Simulation summary

N-terminated ditantalum nitride (11−21) with a silver(111) overlayer; r²SCAN+rVV10; interfacial cleavage energy 1.41 J/m^2; interfacial work of adhesion (bounded above by 2γ of the metal) 1.41 J/m^2; equilibrium contact angle 82 °; equilibrium interfacial distance d_0 1.93 Å
I-42d MgGeP2(110) on I-42d AgAlSe2(110); r²SCAN+rVV10 with dielectric-dependent hybrid r²SCAN band edges (remark: not checked against measurements); valence band offset of MgGeP2 with respect to AgAlSe2 0.38 eV; conduction band offset of MgGeP2 with respect to AgAlSe2 -0.13 eV
Ia-3 Ho2O3(100) on P21/m TiS3(001); r²SCAN+rVV10; work of separation (WoS) 0.67 J/m^2; minimum interfacial distance 1.55 Å; interface dipole Δ -0.88 eV
N-terminated diamond(111)/ScNi interface; r²SCAN with HSE06 band edges (remark: this method failed its lab check); Schottky barrier to the conduction band 3.95 eV; Schottky barrier to the valence band 1.35 eV
iron(110)/ferroelectric orthorhombic hafnium oxide (110); r²SCAN+rVV10 (remark: this method failed a lab check: work of separation); work of separation (WoS) 2.10 J/m^2
P42/nmc HfO2(101) on P63/mmc WS2(0001); r²SCAN+rVV10; work of separation (WoS) 0.35 J/m^2; minimum interfacial distance 2.92 Å; interface dipole Δ 0.08 eV
CaCd2As2(0001)/copper aluminum disulfide (110); r²SCAN+rVV10 with HSE06 band edges; valence band offset of CaCd2As2 with respect to CuAlS2 1.21 eV; conduction band offset of CaCd2As2 with respect to CuAlS2 -1.02 eV
zirconium ditelluride (0001)/lithium sulfide (111); r²SCAN+rVV10; minimum interfacial distance 3.41 Å; interface dipole Δ 0.48 eV
strontium hafnate/Ca0.5Sr0.5HfO3 interface on a (001) Ca0.5Sr0.5HfO3 substrate; a dielectric-dependent hybrid with spin–orbit coupling (remark: this method failed a lab check: barrier for electrons); conduction band offset of Ca0.5Sr0.5HfO3 with respect to SrHfO3 0.133 eV
largely disordered Tl3Sr/amorphous alumina interface, with 2 interfacial O atoms per nm²; r²SCAN (remark: a learned potential made the glass); separated-electrode WF 3.378 eV; work of separation W_sep without relaxation 2.189 J/m^2
HfGeTe4(010)/boron phosphide (110); r²SCAN+rVV10; work of separation (WoS) 0.30 J/m^2; minimum interfacial distance 2.36 Å; interface dipole Δ -0.74 eV
tungsten diselenide (0001)/indium(I) iodide (010); r²SCAN+rVV10 with HSE06 band edges; valence band offset of WSe2 with respect to InI -0.38 eV; conduction band offset of WSe2 with respect to InI -0.38 eV